{"compound": "orthorhombic CoFe", "space_group": "#65", "system": "(010) face, 4.0 Å thick film", "method": "PBEsol", "degree of spin polarisation around E_F [%]": -63.30, "largest local magnetic moment (spin contribution) [μB]": 2.850}
{"compound": "tetragonal LiFeAs", "space_group": "#129", "system": "(100) face, 5.7 Å thick film", "method": "PBE", "degree of spin polarisation around E_F [%]": -23.79, "largest local magnetic moment (spin contribution) [μB]": 1.827}
{"compound": "VNiSi", "space_group": "F-43m", "system": "neutral V interstitial, 24-atom cell", "method": "WC", "degree of spin polarisation around E_F [%]": 44.68, "net spin magnetization integrated over the cell [μB]": 6.07, "largest local magnetic moment (spin contribution) [μB]": 1.107}
{"compound": "tetragonal ordered Fe₂As₀.₅P₀.₅", "space_group": "#99", "method": "PBE", "remark": "not the ground state; doubtful: the average over energy may be far from the value at the Fermi level itself, and can even change the other way", "degree of spin polarisation around E_F [%]": -55.88}
{"compound": "monoclinic VSnS₂Se₂", "space_group": "#6", "system": "two-dimensional structure, 2-layer-thick film", "method": "LDA", "remark": "doubtful: differences from other cells or methods may come from unequal k-meshes, smearings or other settings", "degree of spin polarisation around E_F [%]": 14.04, "largest local magnetic moment (spin contribution) [μB]": 0.464}
{"compound": "CeRuPO", "space_group": "P4/nmm", "system": "(100) surface, 7.9 Å film", "method": "PBEsol", "degree of spin polarisation around E_F [%]": 59.35, "largest local magnetic moment (spin contribution) [μB]": 0.459}
{"compound": "tetragonal PdNiAu₂", "space_group": "#123", "system": "(110) face, 8.3 Å thick film", "method": "RPBE", "degree of spin polarisation around E_F [%]": -73.45, "largest local magnetic moment (spin contribution) [μB]": 0.716}
{"compound": "tetragonal Fe₂CoPd", "space_group": "#123", "system": "(110) face, 7.6 Å thick film", "method": "revPBE", "remark": "doubtful", "degree of spin polarisation around E_F [%]": -56.27}
{"compound": "L12 FeNi3", "space_group": "Pm-3m", "system": "(111) surface, 4.0 Å film", "method": "PBEsol", "degree of spin polarisation around E_F [%]": -76.23, "largest local magnetic moment (spin contribution) [μB]": 2.823}
{"compound": "rhombohedral CoPd", "space_group": "#166", "system": "(11-20) face, 6.6 Å thick film", "method": "PBEsol", "remark": "doubtful", "degree of spin polarisation around E_F [%]": -72.00}
{"compound": "Fe2NiNO", "space_group": "I4mm", "system": "(110) surface, 7.9 Å film", "method": "PBE", "degree of spin polarisation around E_F [%]": -45.57, "largest local magnetic moment (spin contribution) [μB]": 3.500}
{"compound": "tetragonal FeCoPtNi", "space_group": "#99", "system": "(110) face, 5.5 Å thick film", "method": "LDA", "degree of spin polarisation around E_F [%]": -63.18}
{"compound": "bcc Fe", "system": "substitutional molybdenum (MoFe), 1 out of 32", "method": "LDA", "degree of spin polarisation around E_F [%]": 26.58, "net spin magnetization integrated over the cell [μB]": 64.02, "largest local magnetic moment (spin contribution) [μB]": 2.282}
{"compound": "CoAgAl2", "space_group": "P4/mmm", "system": "(110) surface, 6.0 Å film", "method": "PBEsol", "remark": "doubtful", "degree of spin polarisation around E_F [%]": -21.92, "largest local magnetic moment (spin contribution) [μB]": 0.392}
{"compound": "β-TiCl3", "space_group": "P63/mcm", "method": "PBE+D3(BJ)", "remark": "doubtful: the k-mesh, or the interpolation on it, may be too coarse", "degree of spin polarisation around E_F [%]": 37.87, "largest local magnetic moment (spin contribution) [μB]": 0.138}
{"compound": "trigonal CrPtTe₂", "space_group": "#164", "system": "(11-20) face, 6.2 Å thick film", "method": "WC", "remark": "doubtful", "degree of spin polarisation around E_F [%]": -9.71}
{"compound": "Ni", "space_group": "Fm-3m", "method": "PBEsol", "degree of spin polarisation around E_F [%]": -66.47, "G_VRH [GPa]": 110.4, "isotropic Young's modulus in the Voigt–Reuss–Hill (VRH) scheme [GPa]": 285.4, "elastic stiffness constant C11 [GPa]": 322.6, "elastic stiffness constant C12 [GPa]": 183.9, "elastic stiffness constant C44 [GPa]": 150.6, "experiment": "shear modulus = 77 GPa (annealed), Young's modulus = 207 GPa (bulk), C11 = 245 GPa (single crystal, 300 K), C12 = 147.3 GPa (fcc), C44 = 122 GPa (single crystal, 298 K, zero magnetic field)"}
{"compound": "inverse Heusler Mn₂CoSi", "space_group": "#216", "system": "neutral cobalt vacancy (VCo), 32 atoms per supercell", "method": "LDA", "remark": "doubtful: the average over energy may be far from the value at the Fermi level itself, and can even change the other way", "degree of spin polarisation around E_F [%]": 52.75}
{"compound": "tetragonal CeCuSb₂", "space_group": "#129", "method": "PBEsol", "degree of spin polarisation around E_F [%]": 64.13, "largest local magnetic moment (spin contribution) [μB]": 0.423}
{"compound": "Ru", "system": "substitutional cobalt (CoRu), 1 out of 36", "method": "PBE", "remark": "doubtful", "degree of spin polarisation around E_F [%]": -0.30}
{"compound": "TaGe₂", "system": "thin (0001)-oriented layer, approximately 9 Å thick, with V on the outermost Ta sites", "method": "PBEsol", "degree of spin polarisation around E_F [%]": 5.41, "largest local magnetic moment (spin contribution) [μB]": 1.411}
{"compound": "Na2CoRuO4", "space_group": "C2/m", "system": "(010) surface, 6.1 Å film", "method": "PBEsol", "degree of spin polarisation around E_F [%]": -10.56, "largest local magnetic moment (spin contribution) [μB]": 2.538}
{"compound": "orthorhombic NbCrP", "space_group": "#62", "system": "(001) face, 3.7 Å thick film", "method": "PBE+rVV10L", "remark": "doubtful: differences from other cells or methods may come from unequal k-meshes, smearings or other settings", "degree of spin polarisation around E_F [%]": -19.36}
{"compound": "B2 CoTi", "space_group": "Pm-3m", "method": "PBE", "degree of spin polarisation around E_F [%]": 44.05, "largest local magnetic moment (spin contribution) [μB]": 0.965}
{"compound": "MnNi₃", "system": "thin (111)-oriented layer, approximately 8 Å thick, with Co on the outermost Ni sites", "method": "PBEsol", "degree of spin polarisation around E_F [%]": -32.23, "largest local magnetic moment (spin contribution) [μB]": 3.195}
{"compound": "orthorhombic TaMoCo₆", "space_group": "#38", "method": "r2SCAN", "remark": "doubtful", "degree of spin polarisation around E_F [%]": -21.31, "largest local magnetic moment (spin contribution) [μB]": 0.739}
{"compound": "Cu3Au-type MnPt₃", "system": "(111) face, 11.2 Å thick film", "method": "r2SCAN+rVV10", "degree of spin polarisation around E_F [%]": 17.51, "largest local magnetic moment (spin contribution) [μB]": 4.195}